{"formula": "orthorhombic CaNiAl4", "sg": "Cmcm, orthorhombic", "xc": "r²SCAN", "volumetric mass density [g/cm³]": 3.28, "energy relative to competing phases [meV atom⁻¹]": 25, "cohesive energy (E_coh) [eV per atom]": 3.94, "density of states at the Fermi energy [per eV per atom]": 0.30}
{"formula": "monoclinic BiPtNbO5", "sg": "Pm, monoclinic", "xc": "r²SCAN+rVV10", "Fröhlich coupling constant for holes": 2.59, "large-polaron binding energy E_p (holes) [meV]": 145.2, "mean longitudinal optical phonon energy ħω_LO [meV]": 53, "static dielectric constant used in the polaron calculation": 23.7}
{"formula": "orthorhombic CuZn(CN)3", "sg": "Ima2, orthorhombic", "xc": "r²SCAN", "static dielectric constant": 2.8}
{"formula": "RbCuSe", "sg": "P63/mmc", "xc": "an independent-particle absorption spectrum (r²SCAN+rVV10, shifted to HSE06's gap)", "birefringence (λ = 589 nm)": 0.528, "index of refraction at 589 nm": 2.49, "calculated absorption onset relative to the band gap [eV]": 0.00}
{"formula": "NiAs-type manganese selenide", "sg": "P63/mmc, hexagonal", "xc": "HSE06+D3", "total magnetic moment per atom [μB/atom]": 0.00}
{"formula": "SnClF3", "sg": "I4mm", "xc": "rev-vdW-DF2", "E_form [eV per atom]": -2.10}
{"formula": "orthorhombic LaRhS3", "sg": "Cmcm, orthorhombic", "xc": "r²SCAN", "E_form [eV per atom]": -1.51}
{"formula": "monoclinic ScZr2O5Br", "sg": "P21/m, monoclinic", "xc": "r²SCAN+D4", "calculated energy gap [eV]": 3.01}
{"formula": "orthorhombic Cs4ZrTe3Se", "sg": "Pnma, orthorhombic", "xc": "r²SCAN", "E_form [eV per atom]": -1.38}
{"formula": "tetragonal SrHfN2", "sg": "P4/nmm, tetragonal", "xc": "HSE06", "E_form [eV per atom]": -1.44}
{"formula": "orthorhombic Na2ReP2", "sg": "Ibam, orthorhombic", "xc": "r²SCAN+rVV10, for the best-conducting or the mean polarisation", "lowest plasmon energy (best-conducting or mean polarization) [eV]": 6.65}
{"formula": "cubic Zr6PbBi", "sg": "Pm-3, cubic", "xc": "PBEsol with the coupling to phonons", "Sommerfeld constant γ [mJ/(mol K²)]": 61.24}